Computed values

r2SCAN+rVV10 predicts that the reaction W-O + H2O → W-OH + H-O of one molecule with one W-O bond in vitreous WO3 (at one 1.83 Å bond picked as typical, with the attacked W bonded to 6 O, and the leaving O to 2 W at an angle of 112° to the bond, in the product) (remark: a learned potential made the glass; its cells are open ones, with large voids; the attacked bond doesn't fully break) has a d(W–O) between the attacked and leaving atoms of 2.02 angstrom, a distance between the attacked W and the O of the molecule of 1.90 angstrom, a d(O_molecule–H_transferred) of 2.42 angstrom and a distance between the leaving O and the transferred H of 0.98 angstrom.